At the TM level, AlY$_{3}$N (space group Pm-3m) (ε$_{biax}$ = -1.6% in the (111) plane) shows an average DOS within approximately ±0.2 eV of the Fermi level of 0.394 states/eV per atom, a strain energy E$_{s}$ of 7.556 meV atom⁻¹ and a mean in-plane stress (negative in compression) of -3.540 GPa. According to r²SCAN, AlKO$_{3}$ (space group P4mm) has a calculated bandgap of 0.00 eV.